crystal, symmetry, case, functional, remark, result, observed
Mg₂ScWO₆, "R3, No. 146", "Li_Mg (site 2 of 2), 1 in 8", r²SCAN, -, unit cell dimension a 5.177 Å; unit cell dimension c 14.01 Å; average bond length at the dopant site (6 nearest neighbors) 2.216 Å; relative change in mean atomic volume -0.391 %, -
Cs₄AgI₃, "Cmmm, No. 65", "Zn_Ag, 1 in 4", HSE06, doubtful: two programs disagree under PBEsol, largest local magnetic moment (spin contribution) 0.361 μ_B, -
(100)-oriented Nb₆NiCu surface, "I4/mmm, No. 139", 11.6 Å film, HISS, -, calculated band gap 0.00 eV, -
(001)-oriented V₂Pd₃ surface, "Cmcm, No. 63", 6.5 Å film, MS-B86bl, -, work function φ 4.35 eV, -
(0001)-oriented MnPt₃ surface, "P6₃/mmc, No. 194", 6.8 Å film, HSEsol, -, calculated band gap 0.00 eV, -
AgInSe₂, "R3̄m, No. 166", "Sn_In, 1 in 7", OFR2, doubtful: it includes the strain energy of another functional's geometry, substitution energy 0.22 eV, -
ordered SnS₁.₅Te₀.₅, "C2/m, No. 12", "sheet, 2 layers", r2SCAN+D3(BJ), -, cleavage energy E_cl 0.30 J m-2, -
SnPt₃S₈, -, "V_S⁰ (site 2 of 4) in a sheet, 36-atom cell", r²SCAN, -, electron affinity (EA) 5.32 eV, -
CaYAsS, "R3m, No. 160", -, r²SCAN, -, elastic stiffness c33 114.7 GPa; elastic stiffness c44 51.25 GPa; polycrystalline Poisson's ratio ν (Hill average) 0.214; longitudinal acoustic velocity (polycrystalline average) 5.641 km s⁻¹; polycrystalline shear wave velocity 3.401 km s⁻¹; Debye temperature derived from elastic moduli 386.8 K, -
Ca₂Au₃InAl₄, "P4̄m2, No. 115", "V_Au⁰ (4-fold site), 30-atom cell, from the pure elements", rMS-RPBEl, doubtful: it includes the strain energy of another functional's geometry, ΔE_f 2.01 eV, -
(111)-oriented Cs₂TaI₆ surface, "Fm3̄m, No. 225", 19.7 Å film, GGA-PBEsol, -, surface formation energy 0.07 J m-2, -
(100)-oriented HfO₂ surface, "Pmn2₁, No. 31", 6.8 Å film, HSE12s, -, calculated band gap 5.26 eV, bulk HfO2 (phase not stated): band gap = 5.8 eV
Nb6Mo, C2/m, -, GGA-PBEsol, -, electronic density of states near the Fermi level (within about 0.2 eV) 1.219 states/eV per atom; polycrystalline shear modulus in the Voigt-Reuss-Hill approximation 34.26 GPa; VRH-averaged elastic modulus E 97.05 GPa; polycrystalline Poisson's ratio ν (Hill average) 0.416; longitudinal acoustic velocity (polycrystalline average) 5.141 km s⁻¹; polycrystalline shear wave velocity 1.947 km s⁻¹, -
YAgSi, Pnma, "(001) surface, 11.9 Å film", r²SCAN, -, work function φ 2.86 eV, -
Ga₃Al₃P₄As₂, "P3m1, No. 156", "As_Al⁰ (site 1 of 3), 48-atom cell, from the pure elements", HSE06, doubtful: it includes the strain energy of another functional's geometry, ΔE_f 2.95 eV, -
Be₂SnSiP₄, "I4̄, No. 82", "Ga_Si, 1 in 5", r²SCAN, -, unit cell dimension a 5.268 Å; unit cell dimension c 10.56 Å; average bond length at the dopant site (4 nearest neighbors) 2.357 Å; relative change in mean atomic volume 0.436 %, -